Calculated properties

Formula & Space group & System & Theory & Remark & Specific surface energy [J/m2] \\
\hline
(0 0 1) pyrite iron(II) disulfide surface & Pa$\bar{3}$, #205 & 5.3 Å thick film & PET-OMat-S (machine-learned potential) & - & 1.02 \\
(0 1 0) monoclinic Sn$_{2}$Sb$_{2}$Se$_{5}$ surface & Cm, #8 & 11.8 Å thick film & LDA & doubtful: it includes the strain energy of another functional's geometry & 0.26 \\
(0 0 1) C11b tungsten disilicide surface & - & 15.6 Å thick film & PW91 & doubtful: it includes the strain energy of another functional's geometry & 2.43 \\
scheelite-type YVO4 & I41/a & (001) surface, 11.3 Å film & revPBE & doubtful: it includes the strain energy of another functional's geometry & 0.51 \\
(1 1 0) cubic intermetallic Ni$_{2}$MnIn surface & Fm$\bar{3}$m, #225 & 6.3 Å thick film & PBEsol & - & 1.62 \\
(1 0 0) tetragonal GaIn$_{2}$PAs$_{2}$ surface & I$\bar{4}$m2, #119 & 6.3 Å thick film & PBE & - & 0.56 \\
TaNbAsP & Imm2 & (010) surface, 5.1 Å film & PET-OMat-S (machine-learned potential) & - & 2.41 \\
(0 0 1) rock-salt strontium sulphide surface & Fm$\bar{3}$m, #225 & 12.0 Å thick film & PET-OMAD-S (machine-learned potential) & - & 0.42 \\
(11$\bar{2}$0) trigonal In$_{2}$AlSb$_{2}$As surface & P3m1, #156 & 6.6 Å thick film & r2SCAN+rVV10 & doubtful: it includes the strain energy of another functional's geometry & 0.65 \\
(0 1 0) diaspore-type HGaO$_{2}$ surface & - & 6.0 Å thick film & MACE-MPA-0 (machine-learned potential) & - & 0.95 \\
NiAs-type CrTe & P63/mmc & (11-20) surface, 8.1 Å film & PET-OMat-S (machine-learned potential) & - & 0.41 \\
monoclinic MgSiO$_{3}$ (magnesium metasilicate) & C2/m, #12 & (0 0 1) slab, 11.1 Å thick film & MACE-MPA-0 (machine-learned potential) & - & 1.38 \\
rhombohedral CuCrS$_{2}$ (copper chromium disulfide) & R3m, #160 & (11$\bar{2}$0) slab, 3.5 Å thick film & LDA+U & doubtful: it includes the strain energy of another functional's geometry & 0.76 \\
(0 0 1) FeSi-type cobalt monosilicide surface & - & 4.4 Å thick film & PBE & doubtful: it includes the strain energy of another functional's geometry & 1.84 \\
PdNiGe2 & Pmn21 & (100) surface, 3.6 Å film & PBEsol & doubtful: it includes the strain energy of another functional's geometry & 1.32 \\
(1 0 0) tetragonal HgCd$_{2}$SeTe$_{2}$ surface & I$\bar{4}$m2, #119 & 4.6 Å thick film & PBE & - & 0.14 \\
monoclinic ZnSiO$_{3}$ (zinc metasilicate) & C2/m, #12 & (0 0 1) slab, 5.5 Å thick film & WC & doubtful: it includes the strain energy of another functional's geometry & 1.05 \\
(11$\bar{2}$0) rhombohedral CdSnPAs surface & R3m, #160 & 6.4 Å thick film & PET-OMAD-S (machine-learned potential) & - & 0.49 \\
(0 0 1) pseudobrookite magnesium dititanate surface & - & 15.0 Å thick film & rigid-ion Morse (force field) & - & 1.41 \\
HfZrN2 & P-6m2 & (11-20) surface, 7.9 Å film & PBEsol & - & 2.83 \\
orthorhombic titanium tungsten oxide (TiWO$_{5}$) & Pmn2$_{1}$, #31 & (1 0 0) slab, 9.5 Å thick film & PBE & - & 0.68 \\
(11$\bar{2}$0) hexagonal NbSiC$_{2}$ surface & P6$_{3}$mc, #186 & 6.4 Å thick film & r2SCAN & doubtful: it includes the strain energy of another functional's geometry & 1.62 \\
HPbOBr & Pnma & (100) surface, 3.6 Å film & PBEsol & - & 0.30 \\
(1 0 0) monoclinic ordered PbS$_{0.8}$Se$_{0.2}$ surface & C2/m, #12 & 12.3 Å thick film & PBE & - & 0.35 \\